First-principles data

When Mo2Se3Te [P3m1] (+1.6% biaxial strain in the (0001) plane, other dimensions held) is calculated with PBE+D3(BJ) (remark: doubtful), the direction-averaged optical dielectric constant is 15.55 and the directionally averaged long-wavelength refractive index is 3.943.